Calculated properties

When a (001) film of potassium fluoride (approximately 14 Å thick) is calculated with r2SCAN meta-GGA, the ionisation energy is 6.3 eV.
We ran DFT (PBE) on a neutral vacant nitrogen site in gallium mononitride (biaxial ε∥ = +2% on (0001), 36 atoms/cell) (remark: doubtful) and found that its net spin magnetic moment per cell is 0.480 μB and its largest local magnetic moment (spin contribution) is 0.050 μB.
When ordered ZnSe0.5S0.5 (11-20) (space group P3m1) (slab thickness = 7.8 Å) is calculated with DFT (PBE), the EA is 3.1 eV.
We ran rVV10 on the (111) surface of AuCu3-type YIn3 (space group Pm-3m) (7.9 Å film) and found that its vacuum work function is 4.1 eV.
We ran r2SCAN meta-GGA on SnSi3CGe3 (space group Pm) and found that its heat of formation is 0.3 eV/atom.
Experimentally, Al0.25Ga0.75As (alloy, F-43m) has a band gap of 1.81 eV (film, 300 K, direct, reflectivity). We ran DFT-LDA on ordered Al0.25Ga0.75As (010) (space group Cm) (slab thickness = 9.9 Å) and found that its theoretical E_gap is 1.3 eV.
When the (11-20) surface of InGaAlSb3 (space group P3m1) (8.9 Å film) is calculated with SCAN (remark: doubtful: it includes the strain energy of another functional's geometry), the surface energy σ is 0.5 J/m2.
As measured, Ag (Fm-3m) has a mean surface energy of 1.14 J/m² (crystal-vapour). When the (0001) surface of hcp Ag (space group P63/mmc) (14.1 Å film) is calculated with DFT-LDA (remark: doubtful: it includes the strain energy of another functional's geometry), the surface energy σ is 1.2 J/m2.
We ran DFT (PBE) on MgZrN2 (11-20) (space group R-3m) (slab thickness = 4.8 Å) and found that its mean nearest-neighbour (NN) spacing is 2.169 Å, its distance between the top and bottom atomic planes of the slab is 3.112 Å and its minimum atomic pair distance r_min is 2.139 Å.
We ran DFT (PBE) on a (001)-oriented surface of karrooite (magnesium dititanate) (space group Cmcm) (slab thickness = 15.2 Å) and found that its EA is 3.9 eV.
When B2 IrAl (110) (slab thickness = 4.2 Å) is calculated with DFT (PBE), the vacuum work function is 5.0 eV.
When a (11-20) film of AuAg (about 9 Å thick ({110} on the underlying cubic axes)) is calculated with DFT (PBE), the vacuum work function is 4.6 eV.